First-principles data

Crystal & Space group & Case & Functional & Minimum C-N distance [Å] & C–vacancy distance (vacancy on the nearest ideal N site) [Å] & Separation between the carbon atom and the closest vacant aluminum lattice site [Å] \\
\hline
tetragonal AlN2Ti & No. 141 & one C atom captured by the Al monovacancy, 1-fold N-coordinated C, matrix N moved away from the lattice positions & r2SCAN & 1.25 & 0.60 & 2.0 \\